First-principles data

| formula | symmetry | method | result |
|---|---|---|---|
| Bi2 Ge2 Se2 Te3 | Cm | PBEsol | lattice parameter a 13.27 Å; lattice parameter b 5.941 Å; cell length c 9.414 Å; density ρ 6.931 g cm⁻³; avg. NN distance rNN 2.764 Å; lattice angle β of the conventional cell 134.5 deg |
| CdHg4S5 | I-4m2 | MACE-MPA-0 (machine-learned potential) | bulk elastic modulus 49 GPa |